First-principles data

HSE06 on r2SCAN+rVV10 geometries predicts that cubic zinc-blende ZnO with 8.33% of the cations substituted by Na and 8.33% by Al (no applied stress, one SQS realization with cell contents Zn₄₀Na₄Al₄O₄₈) (remark: this method missed its lab check) has a calculated band gap (counting any defect levels) of 2.34 eV.

RPBE gives N solute at the fcc Cu Σ7 (321)[1̄11] STGB (solute coverage of 1.05 nm⁻²) (remark: the same calculation in r2SCAN missed its lab check) a segregation energy from its most stable site in bulk Cu (negative if bound) (most stable site) of -0.46 eV.

collision-limit rate theory on r2SCAN-D4//ωB97X-D3(BJ) gives the gas-phase ligand-exchange reaction HfCl₄ + Ga(CH₃)₃ → Hf(CH₃)Cl₃ + Ga(CH₃)₂Cl (remark: not checked against measurements; no saddle was found, and the real rate may be far lower) a log10 of an upper bound on the rate constant in cm³ molecule⁻¹ s⁻¹ (100 °C, high-pressure limit) of -13.4, a log10 of an upper bound on the rate constant in cm³ molecule⁻¹ s⁻¹ (200 °C, high-pressure limit) of -12.3, a log10 of an upper bound on the rate constant in cm³ molecule⁻¹ s⁻¹ (300 °C, high-pressure limit) of -11.5 and a log10 of an upper bound on the rate constant in cm³ molecule⁻¹ s⁻¹ (400 °C, high-pressure limit) of -11.0.

RPBE on rescaled r2SCAN geometries gives an interstitial iodine atom (Iᵢ) in titanium disilicide (space group Cmcm, no. 63) (energetically most favorable site, I dislodges Si and takes its place, 6 Ti and 9 Si around I, host Si moved off regular sites, for HI decomposing to dissolved I and free H₂) (remark: not checked against measurements; the lowest interstitial has a host atom off its site, which may take a high barrier to reach; the small cell strains the interstitial, raising its energy) a solution energy (without zero-point energy) of 8.54 eV and a solution energy (with zero-point energy from r2SCAN) of 8.56 eV.

harmonic transition-state theory on r2SCAN+rVV10//rev-vdW-DF2 predicts that cleavage of the ring–SiI₃ bond in cyclo[C(CH₃)(SiI₃)CHCHCHCH]*, giving (MeCp)* and SiI₃*, on the (021) face of ZrSi₂ terminated by Si (axes c < a < b) (remark: the same calculation in rev-vdW-DF2 missed its lab check on barriers) has a log10 of the forward rate constant in s⁻¹ (200 °C) of 0.9, a log10 of the forward rate constant in s⁻¹ (300 °C) of 3.2, a log10 of the forward rate constant in s⁻¹ (400 °C) of 4.9, a log10 of the backward rate constant in s⁻¹ (300 °C, per site at unit coverages) of -9.6 and a log10 of the reaction probability per collision from the gas (300 °C) of -4.5.

RPBE//rev-vdW-DF2 predicts that Al(iPr-amd)Cl adsorbed on Al/Cu-terminated θ-CuAl2(101) (iPr-amd: N,N'-diisopropylacetamidinate) (remark: the same calculation in rev-vdW-DF2 missed its lab check) has a formation energy (against Al(s), CH4(g), NH3(g), HCl(g) and H2(g)) of 6.58 eV.

HSE06 on r2SCAN geometries predicts that an O atom (bonded to 2 Ga and 1 Zn; 3.33 Å from the defect) at interstitial H (charge +1; as a hydroxyl; nearest metals Ga at 2.5 Å, Ga at 2.5 Å, Zn at 2.9 Å, In at 3.0 Å and In at 4.0 Å) in amorphous indium gallium zinc oxide with an atomic ratio of In:Ga:Zn = 1:2:1 (remark: such values missed their lab check; a learned potential made the glass; includes a lasting rearrangement of the glass; the sign means little, as η is near 1) has a quadrupole coupling C_Q of ¹⁷O of -5.08 MHz.

r2SCAN on HSE06 geometries predicts that Ti on Al's site next to Y on Al's site in wurtzite AlN (space group P63mc) (charge 0, spin 1/2, about Cs symmetry, nucleus: Al with 4 N at 1.87 to 1.90 Å, 3.17 Å from the atom with the most spin, mean of 2 alike) has a quadrupole coupling eQVzz/h of ²⁷Al of 1.85 MHz and a net spin on the atom (in its Voronoi cell) of 0.005 electrons.